First-principles data

Within rev-vdW-DF2//r²SCAN+rVV10, the reaction Ta(NtBu)(NMe2)3 → Ta(NtBu)(NMe2)2* + NMe2* (Ta(NtBu)(NMe2)3 = (tert-butylimido)tris(dimethylamido)tantalum) at a full inhibitor layer of (dimethylamino)trimethylsilane (bound by SiMe3(NMe2) → SiC5H14N* + ½ H2; 1.9 per nm²), less one molecule per cell, on clean Ru(0001) (A = 1.57 nm² per cell) (remark: not checked against measurements) is found to have a ΔE_rxn (separated reactants → adsorbed products) of -1.61 eV.
SiF(CH3)3* dissociation into SiF(CH3)2* and CH3* on Mo(110) was studied in rev-vdW-DF2 (remark: not checked against measurements), where its reaction energy with each species adsorbed separately equals -1.02 eV.